Computed values

compound  case  theory  remark  result
In-Ga-Zn oxide (amorphous, 1:3:2 metal atomic ratio)  24 Zn atoms, defect-free, melt-quenched sample 4  r2SCAN  such values missed their lab check; a learned potential made the glass  average absolute nuclear quadrupole coupling constant C_Q of ⁶⁷Zn across all sites 20.0 MHz; site-averaged magnitude of the ⁶⁷Zn NMR quadrupolar coupling C_Q (20 sites with 4 O in the first coordination shell) 20.3 MHz; site-averaged magnitude of the ⁶⁷Zn NMR quadrupolar coupling C_Q (4 sites with 5 O in the first coordination shell) 18.4 MHz
In-Ga-Zn oxide (amorphous, 3:1:2 metal atomic ratio)  24 Zn atoms, defect-free, melt-quenched sample 5  r2SCAN  such values missed their lab check; a learned potential made the glass  average absolute nuclear quadrupole coupling constant C_Q of ⁶⁷Zn across all sites 19.5 MHz; site-averaged magnitude of the ⁶⁷Zn NMR quadrupolar coupling C_Q (20 sites with 4 O in the first coordination shell) 20.9 MHz; site-averaged magnitude of the ⁶⁷Zn NMR quadrupolar coupling C_Q (3 sites with 5 O in the first coordination shell) 11.4 MHz
amorphous InGaZnO4 of low density (4.75 g/cm³)  24 Zn atoms, defect-free, quenched sample 1  r2SCAN  such values missed their lab check; a learned potential made the glass  average absolute nuclear quadrupole coupling constant C_Q of ⁶⁷Zn across all sites 29.9 MHz; site-averaged magnitude of the ⁶⁷Zn NMR quadrupolar coupling C_Q (4 sites with 3 O in the first coordination shell) 55.1 MHz; site-averaged magnitude of the ⁶⁷Zn NMR quadrupolar coupling C_Q (19 sites with 4 O in the first coordination shell) 25.2 MHz